First-principles data

According to r²SCAN, a Zn atom (neighbours O at 1.86, 1.88 and 2.02 Å; H at 1.65 Å; nearest metal Ga at 3.06 Å; 1.65 Å from the defect) at interstitial H (charge 0; as H on metal; nearest metals Zn at 1.6 Å, In at 2.1 Å, Zn at 3.2 Å, In at 3.5 Å and Ga at 3.6 Å) in amorphous InGaZnO4 of low density (4.75 g/cm³) (remark: a learned potential made the glass; the structure isn't a minimum in HSE06; this form is never the stable one in HSE06) has a N$_s$↑ − N$_s$↓ in the atom's PAW sphere of -0.017 electrons, a p component of the local spin magnetization in the PAW sphere of 0.011 electrons and a l = 2 spin population in the atom's PAW augmentation sphere of 0.106 electrons.